Computed values

Within r²SCAN+rVV10, hexagonal Zr(0001) on a skutterudite IrAs₃(110) substrate is found to have a shortest distance across of 2.60 Å and an interface dipole of -0.246 eV. zincblende gallium bismide was studied in r²SCAN, where its work of adhesion to MgO(001) by r2SCAN equals 0.10 J/m². Ni(111) on ZrO2(210) (polar orthorhombic hafnia structure) was studied in r²SCAN+rVV10 with HSE06 band edges, where its electron barrier equals 2.10 eV. Experimentally, Ni on ZrO2 has a Schottky barrier for electrons of 3.2 eV (ALD film on (100) Si, internal photoemission). an orthorhombic Bi₂GeO₅(100)/orthorhombic MgGeN₂(010) junction was studied in r²SCAN+rVV10 with HSE06 band edges, where its valence offset (film less substrate) equals -0.598 eV and its conduction offset (film less substrate) equals -1.23 eV. Within r²SCAN+rVV10 with HSE06 band edges, a monoclinic ZnAs₂(100)/fluorite-type HgF₂(100) junction is found to have a valence offset (film less substrate) of 2.15 eV and a conduction offset (film less substrate) of 0.545 eV. Within r²SCAN+rVV10 with HSE06 band edges, Pm-3m PrHg(111) on C2/c CaGa4O7(100) (remark: this method failed a lab check: a barrier's change between two metals on one substrate; 4f levels left out) is found to have an electron barrier of 0.107 eV and a hole barrier of 4.38 eV. SiTe in Cmc21 was studied in an estimate of the branch point (r²SCAN+rVV10), where its height of the branch point above the valence-band top equals -0.15 eV. Within r²SCAN+rVV10, orthorhombic Ag₃PSe₄(010) on a cubic GaAs(111)A substrate, coincidence cell 2 is found to have a work of separation of 0.626 J/m², a shortest distance across of 2.53 Å and an interface dipole of 0.402 eV. Within r²SCAN+rVV10, orthorhombic Sr₂Si(100) on an orthorhombic YFeO₃(110) substrate is found to have a work of separation of 1.89 J/m², a shortest distance across of 2.32 Å and an interface dipole of -0.901 eV. orthorhombic Ta₅B₆(010) on a cubic HfPdSn(100) substrate was studied in r²SCAN+rVV10, where its shortest distance across equals 2.11 Å. Within r²SCAN+rVV10, fluorite-type NiSi₂(110) on an orthorhombic Cu₃Sn(100) substrate is found to have a work of separation of 2.11 J/m², a shortest distance across of 2.34 Å and a contact potential of -0.0277 eV. Within r²SCAN+rVV10, tetragonal Zr₃Si(100) on a L12 CuAu₃(100) substrate is found to have a work of separation of 3.86 J/m², a shortest distance across of 2.44 Å and a contact potential of -1.56 eV. Within r²SCAN, monoclinic Hf₂Ti₃BN₄(301) in C2/m, monoclinic is found to have a surface energy of 1.51 J/m2. Within r²SCAN, CdS(000-1) covered by NiSi is found to have an interface energy of 1.35 J/m². Within r²SCAN+rVV10, Pnma Sb2Se3(100) on R3m BaTiO3(11-20) is found to have a work of separation of 0.550 J/m², a shortest distance across of 3.01 Å and an interface dipole of 0.00704 eV. tetragonal Ni₃P(100)/monoclinic Li₃TaO₄(001) was studied in r²SCAN+rVV10 with HSE06 band edges (remark: this method failed a lab check: a barrier's change between two metals on one substrate), where its electron barrier equals 2.38 eV and its hole barrier equals 3.78 eV.